| compound | symmetry | theory | remark | energy of mixing from AgCNS and AgCNTe in the Pnnm structure [meV/atom] |
|---|---|---|---|---|
| Ag2C2N2TeS | Pmn2_1 | HSE06 hybrid DFT | doubtful: it includes the strain energy of another functional's geometry | 12.71 |